Computed values

DFT (PBEsol) run on AlCo₂GaTa₈ (P422, No. 89), (001)-plane biaxial strain: -1% finished: density of states within about 0.4 eV of the Fermi level = 0.794 states/eV per atom, energy relative to the unstrained cell = 4.356 meV/atom, mean in-plane stress, positive in tension = -4.346 GPa
r2SCAN+D3(BJ) run on BiS₃Sb₃ (R3̄m, No. 166), (0001)-plane biaxial strain: -1% finished: density of states within about 0.4 eV of the Fermi level = 0.085 states/eV per atom, energy relative to the unstrained cell = 1.530 meV/atom, mean in-plane stress, positive in tension = -0.928 GPa
OFR2 run on AgCuSnTe3 (P21/m) finished: density of states within about 0.4 eV of the Fermi level = 0.458 states/eV per atom
DFT (LDA) run on NiFeSb2O8 (Cmmm) finished: density of states within about 0.4 eV of the Fermi level = 0.414 states/eV per atom, spin polarisation near the Fermi level = -32.74 %, largest spin moment on one atom = 1.906 μB
DFT (r2SCAN) run on Fe₇Re₆ (R3̄m, No. 166) finished: density of states within about 0.4 eV of the Fermi level = 0.960 states/eV per atom, spin polarisation near the Fermi level = 12.61 %, largest spin moment on one atom = 2.416 μB
DFT (r2SCAN) run on SeV₃ (I4̄2m, No. 121), at the lattice parameters of V₃S finished: density of states within about 0.4 eV of the Fermi level = 0.777 states/eV per atom
DFT (r2SCAN) run on Ag₂AuCu₃Zn₈ (Pm, No. 6), at a pressure of 5 GPa (remark: doubtful: the cells may differ in a second way, such as a distortion that only some of them made, so their differences needn't come from the stated change) finished: density of states within about 0.4 eV of the Fermi level = 0.257 states/eV per atom
vdW-DF2 run on SSe₇Ti₂V₂ (P3m1, No. 156) finished: density of states within about 0.4 eV of the Fermi level = 0.487 states/eV per atom, spin polarisation near the Fermi level = -10.74 %, largest spin moment on one atom = 1.143 μB